Computed values

Task: estimate the LAK result for BiIn2Sb (space group P-4m2) (remark: doubtful: it includes the strain energy of another functional's geometry).
Answer: energy of mixing from InSb and InBi in the F-43m structure 7.025 meV/atom